First-principles data

Ca2MgSb2 [Pnma] by r2SCAN+rVV10 => volume 29.4 Å³ per atom
CsTaB6O12 [R-3] by r2SCAN+rVV10 => volume 12.2 Å³ per atom
LaAcAl6 [P-6m2], H_i by DFT (r2SCAN) => binding energy of one added H atom 0.14 eV, volume that one added H atom takes up -0.9 Å³, change of the cell's net moment with one H atom added 0.00 μB
K2YNpO6 [Fm-3m] by DFT (r2SCAN) => energy of formation -2.87 eV per atom